Calculations on ordered Sr0.5Ca0.5Bi in P4/mmm with r2SCAN+rVV10 yield a computed band gap with spin-orbit coupling of 0.00 eV.

With r2SCAN meta-GGA, we obtain for Ba6Au3O in Cmc21 a computed band gap with spin-orbit coupling of 0.00 eV.

With HSE06 hybrid DFT, we obtain for ordered BaSr1.5Ca0.5MgSi2O8 in P3m1 a computed band gap with spin-orbit coupling of 6.64 eV.

With r2SCAN meta-GGA, we obtain for WNi2 in Immm a computed band gap with spin-orbit coupling of 0.00 eV.